First-principles data

r²SCAN gives SnHgLi2SeTe3 (Cm) a lowest q = 0 optical phonon frequency ν_opt (minus sign if imaginary) of 31.08 cm^-1.
PBEsol gives Al6Ga3ZrHf2 (Fmmm) (+0.8% (001) biaxial strain) a lowest q = 0 optical phonon frequency ν_opt (minus sign if imaginary) of 73.00 cm^-1.
r²SCAN+D3(BJ) gives Al2RaBr6 (R3) (using the RaGa2Br6 cell parameters) a lowest q = 0 optical phonon frequency ν_opt (minus sign if imaginary) of 22.30 cm^-1.
PET-OMAD-S (machine-learned potential) predicts that Cd2Zn2SSe3 (P3m1) has a lowest q = 0 optical phonon frequency ν_opt (minus sign if imaginary) of 28.78 cm^-1, a Tr(κL)/3 at 300 K of 5.031 W m-1 K-1, a κL perpendicular to c at 300 K of 5.713 W m-1 K-1, a κL,c(300 K) of 3.667 W m-1 K-1 and a mean κ_lat of the monoisotopic crystal at T = 300 K of 5.197 W m-1 K-1.